DFT results

formula; space group; system; functional; maximum PM-phase persistent d-shell moment [μB]; largest instantaneous d-electron local moment [μB]; mass enhancement m*/m
intermetallic ZrPd2Cu; No. 139; using the ZrPd2Au cell parameters; PBEsol+DMFT; 0.013; 0.731; 1.005